Simulation summary

| Compound | Symmetry | System | Theory | Remark | Result |
|---|---|---|---|---|---|
| monoclinic O$_{2}$Zr | - | Pb-on-Zr substitution, net spin 0 μB at charge 0 and 1 μB at charge -1 | HISS | one charge is never the lowest (negative U); the host also self-traps holes; such values missed their lab check | photoluminescence linewidth at 0 K for recombination of a valence-band hole with the defect in charge state -1 0.62 eV |
| 4H-SiC | P63mc | Ti on Si's site next to a vacancy of Si, on the hexagonal site of Si and the quasi-cubic site of Si, net spin 2 μB at charge -2 and 1 μB at charge -3 | hybrid DFT (HSE06) | such values missed their lab check | photoluminescence linewidth at 0 K for recombination of a valence-band hole with the defect in charge state -3 0.36 eV |
| monoclinic HfO$_{2}$ | - | complex of a Ca-on-Hf substitution and an O monovacancy, on the O site with 3 Hf neighbours at a mean 2.08 Å, net spin 0 μB at charge +2 and 1 μB at charge +1, in a metastable form at charge +1 | DD-r2SCAN | one charge is never the lowest (negative U); the host also self-traps holes; such values missed their lab check | photoluminescence linewidth at 0 K for recombination of a valence-band hole with the defect in charge state +1 0.51 eV |